DFT-r2SCAN predicts that N on O's site next to interstitial H in HfSiO4 (I41/amd) (remark: N_O–H_i(-2) is lower with its parts further apart) has a (0/2-) transition level above the valence band of 5.13 eV.

DFT-HSE06 gives the S_B defect in CuBS2 (I-42d) (remark: further charges may be stable) a (0/-) acceptor level above the valence band of 1.09 eV, a (0/-) acceptor level below the conduction band of 1.67 eV, a (-/2-) double acceptor level above the valence band of 2.09 eV, a (-/2-) double acceptor level below the conduction band of 0.67 eV, a (2-/3-) triple acceptor level above the valence band of 2.37 eV and a (2-/3-) triple acceptor level below the conduction band of 0.39 eV.

r²SCAN with HSE06 band edges gives the Bi_Pb defect in PbB4O7 (lead tetraborate) (Pmn21) (remark: further charges may be stable) a (+/0) donor level above the valence band of 4.28 eV, a (+/0) donor level below the conduction band of 1.35 eV, a (0/-) acceptor level above the valence band of 4.99 eV and a (0/-) acceptor level below the conduction band of 0.64 eV.

r²SCAN with HSE06 band edges gives the H_i defect in MgO2 (magnesium peroxide) (Pa-3) (remark: further charges may be stable) a (0/-) acceptor level above the valence band of 2.43 eV and a (0/-) acceptor level below the conduction band of 3.93 eV.